In2Se (indium(I) selenide) [Cmcm, orthorhombic] by HSE06 → calculated energy gap 0.0 eV
RbKPaBr6 [P-31c, trigonal] by HSE06 → calculated energy gap 3.4 eV
CsPa2O6 [Fd-3m, cubic] by HSE06 → calculated energy gap 0.0 eV
Na2MnSiO4(CO3) [P21/m, monoclinic] by r²SCAN+U → calculated energy gap 2.2 eV
SrTiO3 [R-3] by r2SCAN → calculated energy gap 4.1 eV [observed: SrTiO3 (Pm-3m): band gap 3.2 eV (bulk)]
CsTiSbO4 [P21/m, monoclinic] by HSE06 → calculated energy gap 4.3 eV
Mg2V(PO4)(P2O7) [P21/c] by HSE06 → calculated energy gap 3.4 eV
LiAuNpTe3 [Cmcm, orthorhombic] by HSE06 → calculated energy gap 0.0 eV
IrPd2Zn5 [I4/mmm, tetragonal] by r2SCAN → calculated energy gap 0.0 eV
BaSc2Bi2S [P4/mmm, tetragonal] by HSE06 → calculated energy gap 0.0 eV
C16H12N8Zn [C2/c, monoclinic] by HSE06 → calculated energy gap 4.8 eV
Rb2PrUS4 [P2/m, monoclinic] by HSE06 (remark: 4f levels left out) → calculated energy gap 0.7 eV
Mg2Ni3Si [P63/mmc, hexagonal] by HSE06 → calculated energy gap 0.0 eV
(NO2)BF4 [P21/c, monoclinic] by r²SCAN+rVV10 → calculated energy gap 4.2 eV
perovskite SrTaO2N [I4/mcm] by HSE06 → calculated energy gap 2.0 eV [observed: optical gap 2.1 eV (powder, diffuse reflectance onset)]
RbAgMoO4 [P21/m, monoclinic] by r2SCAN → calculated energy gap 3.1 eV
CHO [P-1, triclinic] by HSE06 → calculated energy gap 4.4 eV
Ra2Cu3O4Br2 [I4/mmm, tetragonal] by HSE06 → calculated energy gap 1.8 eV
Ca2Au2Sn [Immm] by r2SCAN → calculated energy gap 0.0 eV
CdAu2F8 [P4/mcc] by HSE06 → calculated energy gap 4.0 eV
Fr2NpI6 [Fm-3m, cubic] by r²SCAN+U → calculated energy gap 1.4 eV
La3IrS2 [I4/mmm, tetragonal] by HSE06 → calculated energy gap 0.0 eV
HgCdI4 [P-4m2] by HSE06 → calculated energy gap 2.5 eV
NaFeGe2O6 [C2/c] by HSE06 → calculated energy gap 4.2 eV